| compound | space group | method | remark | ΔHf [eV/atom] |
|---|---|---|---|---|
| Ba4ZnAg2Al | Pmm2 | GAM | doubtful: it includes the strain energy of another functional's geometry | 0.2 |
| HgGa4Sb4Te | R3m | HSE06 | - | -0.2 |
| ordered ZrS0.5Se0.5Te | Pm | r²SCAN+D3(BJ) | - | -1.4 |
| YTiIr2Al | I-4m2 | SOGGA | - | -0.8 |
| Ca2AuGa | P4/mmm | HSE06 | doubtful: it includes the strain energy of another functional's geometry | -0.5 |
| BaScAu | P4/nmm | HSE06 | doubtful: it includes the strain energy of another functional's geometry | -0.5 |
| Tl2HgSe2 | Pbam | HSE06 | - | -0.3 |
| Ti4NiGe3 | I4/mcm | PBEsol | - | -0.7 |